According to r²SCAN, tetragonal CuPt<sub>2</sub>Sc (space group I4/mmm) has an unscreened intraband plasma energy of 5.19 eV, a smallest principal value of unscreened ħω_p of 4.96 eV, a lowest plasmon frequency of 11.03 eV, an opaque-surface solar absorptance α<sub>sol</sub> of 43 %, a visible transmittance T<sub>vis</sub> at a film thickness of 10 nm of 18 % and an energy width ΔE of the hyperbolic window of 0.00 eV.
At the r²SCAN level, monoclinic TaInCaO<sub>5</sub> (space group C2/c) shows an average QTAIM charge of Ca of 1.62 e, an average QTAIM charge of In of 1.91 e, an average QTAIM charge of Ta of 3.07 e and an average QTAIM charge of O of -1.32 e.
At the r²SCAN level, tetragonal PaNS (space group P4/nmm) shows a bulk modulus divided by modulus of rigidity of 1.98, a v<sub>l</sub> of 5.30 km/s, a transverse acoustic velocity of 2.91 km/s, a Debye-averaged speed of sound of 3.24 km/s, a Debye temp. of 380 K and a glass limit of κ<sub>lat</sub> of 0.96 W/mK.
According to r²SCAN, orthorhombic WYB<sub>4</sub> (space group Pbam) has a V<sub>zz</sub> at the Y nucleus of -4.18 ×10²¹ V/m², an yttrium electric field gradient (EFG) asymmetry parameter of 0.57, a V<sub>zz</sub> at the W nucleus of -9.63 ×10²¹ V/m² and a tungsten electric field gradient (EFG) asymmetry parameter of 0.06.
At the r²SCAN level, tetragonal Ga<sub>3</sub>Pd<sub>4</sub>MgY<sub>2</sub> (space group P-4m2) shows a partial DOS of Y 4d states at E<sub>F</sub> per eV and Y atom of 0.86, a partial DOS of Pd 4d states at E<sub>F</sub> per eV and Pd atom of 0.22, a partial DOS of Ga 4s states at E<sub>F</sub> per eV and Ga atom of 0.049 and a partial DOS of Ga 4p states at E<sub>F</sub> per eV and Ga atom of 0.56.
According to r²SCAN, Sr3USc2P6 (space group C2/m) has a hole eff. mass (16° from bc-plane normal) of 0.98 m_0, a m<sub>h</sub>* (16° from c) of 1.8 m_0 and a hole mass along the b-axis of 2.1 m_0.
According to r2SCAN+rVV10, monoclinic Y<sub>6</sub>AsTe<sub>2</sub>Se<sub>3</sub> (space group C2/m) has a bulk modulus B of 76 GPa.
At the r²SCAN level, Sc6AgTe2 (space group Pnma) shows a bulk modulus B of 71 GPa.
According to r²SCAN, Ag5Au6Ge (space group Immm) has a cell volume per atom of 17.4 Å3/atom.
At the r²SCAN level, rhombohedral Np<sub>3</sub>CmO<sub>8</sub> (space group R-3m) shows a shortest Np–O bond length of 2.16 Å and a Cm–O nearest-neighbor distance of 2.42 Å.
According to r2SCAN+rVV10, orthorhombic Ba<sub>7</sub>PS<sub>5</sub> (space group Cmcm) has a net magnetic moment μ of 0.07 μ_B/atom.
At the r²SCAN level, orthorhombic InNb<sub>4</sub>Hf (space group Cmmm) shows a V<sub>zz</sub> at the Hf nucleus of -30.5 ×10²¹ V/m², a hafnium electric field gradient (EFG) asymmetry parameter of 0.20, a magnitude of C<sub>Q</sub>(Hf) of 2482 MHz, a maximum hafnium nuclear quadrupole resonance (NQR) frequency of 530 MHz, a V<sub>zz</sub> at the In nucleus of -3.71 ×10²¹ V/m² and an indium electric field gradient (EFG) asymmetry parameter of 0.87.
At the r²SCAN level, tetragonal Zn<sub>2</sub>RaAs<sub>2</sub> (space group I4/mmm) shows an electron eff. mass (ab plane) of 0.18 m_0 and an electron effective mass along [001] of 1.1 m_0.
At the r2SCAN+rVV10 level, rhombohedral LaNaPo<sub>2</sub> (space group R-3m) shows a shortest La–Po bond length of 3.30 Å and a shortest Na–Po bond length of 3.32 Å.
At the r²SCAN level, Mo2FePt (space group P4/mmm) shows a volume-normalized absorption cross section of a small nanosphere in water (400–700 nm) of 8.2 μm²/μm³ and a volume-normalized absorption cross section of a small nanosphere in water (700–1350 nm) of 3.0 μm²/μm³.
According to r²SCAN, tetragonal Zn<sub>2</sub>CuRu (space group P4/mmm) has a second-order elastic constant C<sub>11</sub> of 272 GPa, a second-order elastic constant C<sub>12</sub> of 96.6 GPa, a second-order elastic constant C<sub>13</sub> of 152 GPa, a second-order elastic constant C<sub>33</sub> of 220 GPa, a second-order elastic constant C<sub>44</sub> of 125 GPa and a second-order elastic constant C<sub>66</sub> of 64.3 GPa.
According to r²SCAN, TbFe₂Si₂ (space group I4/mmm) has a volume-normalized absorption cross section of a small nanosphere in water (400–700 nm) of 17 μm²/μm³ and a volume-normalized absorption cross section of a small nanosphere in water (700–1350 nm) of 6.8 μm²/μm³.
According to r2SCAN+U, trigonal FrVS<sub>2</sub>O<sub>8</sub> (space group P-3) has a conduction-band effective mass of 6.20 m_0.
At the r2SCAN+U shifted to the HSE06 gap level, monoclinic V<sub>3</sub>O<sub>4</sub>F<sub>2</sub> (space group Pc) shows a long-wavelength refractive index of 2.52, an electronic dielectric constant of 6.37, a 589 nm refractive index of 3.37, an optical anisotropy Δn in the long-wavelength limit of 0.206, an optical anisotropy Δn (589 nm) of 0.289 and a direct absorption onset at α = 1 μm⁻¹ of 1.86 eV.
At the r2SCAN+rVV10 level, Y3PoI7 (space group P3m1) shows an energy above the convex hull of 15 meV/atom, a crystal binding energy relative to isolated atoms of 3.90 eV atom⁻¹, a ρ<sub>calc</sub> of 5.02 g cm⁻³ and a SOC-corrected formation energy of -1.534 eV atom⁻¹.
At the r²SCAN level, hexagonal VAuSe<sub>2</sub> (space group P6<sub>3</sub>/mmc) shows a net magnetic moment μ of 0.00 μ_B/atom.
At the r²SCAN level, rhombohedral Ga<sub>3</sub>Co<sub>5</sub>Mn<sub>2</sub> (space group R-3m) shows a mean Bader basin volume V<sub>Bader</sub> of Mn of 10.4 Å^3, a mean Bader basin volume V<sub>Bader</sub> of Co of 12.1 Å^3 and a mean Bader basin volume V<sub>Bader</sub> of Ga of 11.6 Å^3.
According to r2SCAN+rVV10, monoclinic SnFr<sub>2</sub>Po<sub>3</sub> (space group C2/m) has a V<sub>zz</sub> at the Sn nucleus of -10.3 ×10²¹ V/m² and a tin electric field gradient (EFG) asymmetry parameter of 0.72.
According to r²SCAN, monoclinic Ga<sub>2</sub>Au<sub>3</sub>Pd<sub>4</sub> (space group C2/m) has a volume-normalized absorption cross section of a small nanosphere in water (400–700 nm) of 24 μm²/μm³ and a volume-normalized absorption cross section of a small nanosphere in water (700–1350 nm) of 4.7 μm²/μm³.